DFT results

RaCu2O2 (I41/amd), (001) surface | r2SCAN meta-GGA | surface energy: 0.7 J/m2
Sn2GeSi (I-42d), (112) surface | r2SCAN meta-GGA (remark: may be polar) | surface energy: 1.0 J/m2
intermetallic Ta₇Mo₅(112) surface (P4/mmm) | r2SCAN meta-GGA | surface energy: 3.0 J/m2
strontium zirconium nitride Sr₄ZrN₄ (P1̄), (110) facet | r2SCAN meta-GGA | surface energy: 0.9 J/m2
MnC6H2O4N2·2H2O (P-1), (110) surface | r2SCAN meta-GGA | surface energy: 0.2 J/m2
intermetallic TiW₇(111) surface (P4/mmm) | r2SCAN meta-GGA | surface energy: 3.8 J/m2
N₆Zn(012) surface (P2₁/c) | r2SCAN+rVV10 | surface energy: 0.3 J/m2
Ni2MnSi (Fm-3m), (111) surface | r2SCAN meta-GGA | surface energy: 1.8 J/m2
rock-salt NSc(100) surface (Fm3̄m) | r2SCAN meta-GGA | surface energy: 1.4 J/m2
intermetallic Hf₃Co₂In₃(101̄0) surface (P6̄2m) | r2SCAN meta-GGA | surface energy: 1.5 J/m2
intermetallic CaAg₁₀Al₂(001) surface (Immm) | r2SCAN meta-GGA | surface energy: 1.0 J/m2
calcium tantalum oxide Ca₅Ta₄O₁₅ (P3̄c1), (011̄2) facet | r2SCAN meta-GGA (remark: perhaps lowered by a distortion) | surface energy: 1.0 J/m2
α-CaGe₂(202̄1) surface | r2SCAN meta-GGA | surface energy: 0.9 J/m2
indium sulfide InS (I4/mmm), (310) facet | r2SCAN meta-GGA | surface energy: 0.4 J/m2
chalcopyrite BeGeN₂(102) surface | r2SCAN meta-GGA | surface energy: 2.4 J/m2
CsCl-type CoZr(210) surface | r2SCAN meta-GGA | surface energy: 2.3 J/m2
BeB2 (Cmcm), (010) surface | r2SCAN meta-GGA | surface energy: 1.3 J/m2
GeN₂Ti₄(130) surface (Cmcm) | DFT (PBEsol) | surface energy: 1.7 J/m2
iron aluminum silicide Fe₃Al₂Si₄ (Cmcm), (112) facet, non-spin-polarized | r2SCAN meta-GGA | surface energy: 2.0 J/m2
S₄SiSr₂(101) surface (P2₁) | r2SCAN+rVV10 | surface energy: 0.6 J/m2
strontium cadmium oxide SrCd₂O₃ (Immm), (103) facet | r2SCAN meta-GGA | surface energy: 0.7 J/m2
intermetallic ScNi₄Sn(331) surface (F4̄3m), non-spin-polarized | r2SCAN meta-GGA | surface energy: 1.8 J/m2
hafnium gallium carbide Hf₄GaC₂ (Cmcm), (011) facet | r2SCAN meta-GGA | surface energy: 2.3 J/m2
B₃BiCd₄O₁₀(001) surface (Cm) | r2SCAN meta-GGA | surface energy: 0.8 J/m2
lithium ruthenium oxide Li₂RuO₃ (C2/m), (111) facet | r2SCAN meta-GGA | surface energy: 1.3 J/m2
α-As₂Te₃(401) surface | r2SCAN+rVV10 | surface energy: 0.2 J/m2
BaPdIn6 (P4/mmm), (001) surface | r2SCAN meta-GGA | surface energy: 0.7 J/m2
intermetallic PdAg₅(131) surface (Cmmm) | r2SCAN meta-GGA | surface energy: 1.0 J/m2
intermetallic LaAuCd(0001) surface (P6̄2m) | r2SCAN meta-GGA | surface energy: 1.0 J/m2
rock-salt PbPo(100) surface | r2SCAN+rVV10 | surface energy: 0.3 J/m2
SnTe2 (P-3m1), (0001) surface | r2SCAN+rVV10 | surface energy: 0.2 J/m2
AgO₈Se₂Tl(001) surface (C2/m) | r2SCAN meta-GGA (remark: perhaps lowered by a distortion) | surface energy: 0.3 J/m2